DFT-r2SCAN predicts that Nb1 O6 Sn1 Ta1 (P-31c, #163) has a bandgap pressure coefficient αP of -93.1 meV/GPa, a computed band-gap deformation potential dE_g/d ln V of 7.96 eV, a computed direct band gap deformation potential ∂Eg,dir/∂ln V of 7.66 eV and a B of 85.5 GPa.